1. Sr4PbSn (P21/m): r²SCAN+rVV10 atomic volume 38.0 Å³ per atom
2. trigonal LaMgSiAs (P-3m1): PBEsol atomic volume 22.6 Å³ per atom